First-principles data

Si, boron on a lattice site complexed with chromium at an interstitial site, charge 0, spin 5/2, about C3v symmetry, nucleus: Si with 4 Si at 2.35 to 2.36 Å, 4.61 Å from the atom with the most spin, mean of 3 alike; r2SCAN on HSE06 geometries (remark: the isotropic part lacks core polarization); ²⁹Si isotropic hf coupling (A$_{xx}$ + A$_{yy}$ + A$_{zz}$)/3: -3.83 MHz; axial component b of the ²⁹Si hyperfine tensor (A∥ = a + 2b): -0.20 MHz
gaseous Mo(CO)(NO)⁻, singlet, anion of: carbonyl(nitrosyl)molybdenum; r2SCAN-D4//ωB97X-D3(BJ); electronic energy difference E(quintet) − E(singlet): 0.20 eV
bare (0001) face of beta-Si$_{3}$N$_{4}$, C atom (bonded to 3 H and Al, and to Si of the surface; one of 2 alike) of intact adsorbed AlMe3, adsorption density 0.67 nm⁻²; r2SCAN on r2SCAN+rVV10 geometries (remark: the surface is metastable, as it has a lower form; at best metastable, as a reacted form is lower); Bader atomic charge q(C) in the electronic ground state: -1.11 e; QTAIM charge of C in the presence of the core hole, including the hole's charge: -1.60 e; number of electrons gained by the adsorbate on core-hole formation from Bader analysis, which overestimates the charge transfer: 0.27; CLS_max − CLS_min for C 1s over like atoms (initial state): 0.06 eV
V_O containing one H in amorphous In_5Ga_1Zn_3O_x, mean of the values at the individual sites; HSE06 (remark: a learned potential made the glass; not checked against measurements; the RPA puts such levels lower in energy; leaves out sites that trap nothing, so probably too deep for the whole film; some of its traps are shallow in r2SCAN, and may ionise in a larger cell); (+/−) thermodynamic transition level below the conduction band edge: -0.98 eV; energy separation E$_{C}$ − E$_{T}$ for the +1/-1 transition, each charge state having made any downhill hop: -1.24 eV